Calculated properties

trigonal Al4Se3SCl4 (space group P3m1, no. 156)
functional: PET-OMAD-S+D3(BJ) (machine-learned potential)
bulk modulus B_0: 27 GPa

triclinic K3LuBrCl5 (space group P1, no. 1)
functional: HISS
bulk modulus B_0: 15 GPa

cubic SrMg5 (space group F-43m, no. 216)
functional: DFT (LDA)
bulk modulus B_0: 33 GPa

trigonal Cd3SSeTe (space group P3m1, no. 156)
functional: Stillinger-Weber (force field)
bulk modulus B_0: 50 GPa

Cd2Sn2S3Se (space group R3m)
functional: PET-OMAD-S (machine-learned potential)
bulk modulus B_0: 65 GPa

cubic ScRhCuSi (space group F-43m, no. 216)
functional: DFT-HSE06
bulk modulus B_0: 158 GPa

orthorhombic Zr2Ti2Pd3PtSi4 (space group Fmm2, no. 42)
functional: PET-OMat-S (machine-learned potential)
bulk modulus B_0: 139 GPa

orthorhombic Ti4Pt4Sn3Si (space group Pmm2, no. 25)
functional: PET-OMat-S (machine-learned potential)
bulk modulus B_0: 143 GPa